{"compound": "zinc monoxide", "system": "Sn_Zn defect, charge +2, no free-carrier scattering, averaged over directions", "method": "HSE06 (partly with r2SCAN force constants) + T-matrix and Boltzmann transport", "remark": "the same calculation in r2SCAN missed its lab check on dopants that give free carriers; the defect's scattering is probably a little low; the change in the bonds probably reaches beyond the atoms calculated", "lattice thermal conductivity κ_L (300 K, 1e17 defects/cm³) [W/m·K]": 54.1, "phonon thermal conductivity at room temperature and a defect density of 1 × 10¹⁸ cm⁻³ [W/m·K]": 53.8, "phonon thermal conductivity at room temperature and a defect density of 1 × 10¹⁹ cm⁻³ [W/m·K]": 51.1, "lattice contribution to the thermal conductivity at room temperature with 1 × 10²⁰ defects per cm³ [W/m·K]": 37.8, "lattice thermal conductivity at room temperature for a defect concentration of 1 × 10²¹ cm⁻³ [W/m·K]": 16.9}
{"compound": "surface reaction Al(N(CH3)2)2F(ads) → Al(N(CH3)2)F(ads) + N(CH3)2(ads) on CoAl(110) with mixed Al/Co termination", "method": "harmonic transition-state theory on RPBE//rev-vdW-DF2", "remark": "the barrier may be far too high, as the path may not begin at the reactant's lowest pose", "decadic logarithm of the forward rate coefficient in s⁻¹ at 200 °C": 3.9, "decadic logarithm of the forward rate coefficient in s⁻¹ at 300 °C": 5.4, "decadic logarithm of the forward rate coefficient in s⁻¹ at 400 °C": 6.4, "log10 of the reverse rate coefficient in s⁻¹ per surface site at 300 °C, for unit coverages of the reacting species": 5.9, "log10 of the reactive sticking probability at 300 °C": -5.6}